{"compound": "MoMgSi2", "space_group": "#123", "method": "r²SCAN+rVV10", "net magnetization [μ_B/atom]": 0.00}